Simulation summary

At the r2SCAN meta-GGA level, Sr4Pd2Ag5 [P2/m] shows an energy width ΔE of the hyperbolic window of 0.00 eV and an average interband ε₂ between 800 and 2500 nm of 18.
According to r2SCAN+rVV10, rhombohedral Sn₂Ag₄Se₅ [#166] has a zz component of the Sn electric-field-gradient tensor in its principal axis system of 0.66 ×10²¹ V/m² and an EFG asymmetry parameter η at the Sn site of 0.00.
According to r2SCAN meta-GGA, rhombohedral Ir₇Ni₂Sr₃ [#166] has a N_4d(E_F) of Sr in states/(eV·Sr atom) of 0.13, a N_3d(E_F) of Ni in states/(eV·Ni atom) of 0.87 and a N_5d(E_F) of Ir in states/(eV·Ir atom) of 1.00.
According to r2SCAN meta-GGA, D1a Ni₄W has an absorptive part of the interband relative permittivity at 3 eV of 25 and an absorptive part of the interband relative permittivity at 5 eV of 8.0.
According to r2SCAN meta-GGA, trigonal AlPdLiF₆ [#163] has a K_0 of 91 GPa.
At the r2SCAN+U level, tetragonal CuPr₂BaO₅ [#127] shows an electron occupation of the 2p subshell per oxygen atom of 5.0 and a mean energy of the filled oxygen 2p states measured from the valence band edge of -2.23 eV.
At the r2SCAN meta-GGA level, monoclinic Pt₄Mn [#12] shows a DOS(E_F) of 0.82 per eV per atom.
According to r2SCAN+rVV10, SrLaPt [Pmmn] has an electron occupation of the 5d subshell per lanthanum atom of 2.1, a DOS-weighted average of E − E_F over occupied La 5d states of -2.37 eV, an electron occupation of the 4f subshell per lanthanum atom of 0.2, a DOS-weighted average of E − E_F over occupied La 4f states of -2.76 eV, an electron occupation of the 5d subshell per platinum atom of 9.1 and a DOS-weighted average of E − E_F over occupied Pt 5d states of -3.61 eV.
At the r2SCAN meta-GGA level, cubic Pd₅CuSe₈ [#216] shows a plasma frequency of 2.49 eV, a root-mean-square Fermi velocity of 3.17 ×10⁵ m/s and a bulk resistivity × electron mean free path of 27.6 ×10⁻¹⁶ Ω m².
At the r2SCAN meta-GGA level, monoclinic Sr₅Ge₅Si₂ [#12] shows a minimum Ge–Si interatomic distance of 2.40 Å, a Ge–Ge nearest-neighbor distance of 2.91 Å, a minimum Sr–Si interatomic distance of 3.24 Å and a minimum Sr–Ge interatomic distance of 3.26 Å.
According to r2SCAN meta-GGA, Sr2Cu4InGe3 [P-4m2] has a bare conduction-electron plasma energy E_p of 5.29 eV, a lowest of the three principal unscreened plasma energies of 4.67 eV, a lowest plasmon frequency of 13.21 eV, a Q_LSP (−ε′/ε″) at 633 nm of 0.63, a total solar absorptance of an opaque surface of 37 % and a daylight transmittance of a 10 nm film of 43 %.
According to r2SCAN meta-GGA, tetragonal Sn₄Ga₃CaBa₂ [#115] has an energy width ΔE of the hyperbolic window of 0.00 eV and an average interband ε₂ between 800 and 2500 nm of 29.
At the HSE06 hybrid DFT level, orthorhombic Mn₄Mg₃O₇ [#71] shows a calculated VBM–CBM gap of 3.3 eV.
According to r2SCAN meta-GGA, tetragonal Ga₄PtIr₃Ca₂ [#115] has a plasma frequency of 4.18 eV, a root-mean-square Fermi velocity of 5.94 ×10⁵ m/s, a bulk resistivity × electron mean free path of 17.2 ×10⁻¹⁶ Ω m², an ω_p,min of 3.27 eV, a largest intraband plasma frequency of 4.56 eV and a ρλ along the most favorable axis of 14.4 ×10⁻¹⁶ Ω m².
At the r2SCAN meta-GGA level, Heusler AlPd₂Sc [#225] shows a bare conduction-electron plasma energy E_p of 5.94 eV, a lowest plasmon frequency of 12.77 eV, a Q_LSP (−ε′/ε″) at 633 nm of 1.0, a total solar absorptance of an opaque surface of 38 %, a daylight transmittance of a 10 nm film of 55 % and an average interband ε₂ between 800 and 2500 nm of 24.
According to r2SCAN+U+rVV10, monoclinic CuSiF₆·4H₂O [#14] has a zz component of the Cu electric-field-gradient tensor in its principal axis system of -20.8 ×10²¹ V/m², an EFG asymmetry parameter η at the Cu site of 0.03, a Cu quadrupolar coupling constant C_Q (absolute value) of 110 MHz, a maximum copper nuclear quadrupole resonance (NQR) frequency of 55.2 MHz, a zz component of the Si electric-field-gradient tensor in its principal axis system of -0.11 ×10²¹ V/m² and an EFG asymmetry parameter η at the Si site of 0.98.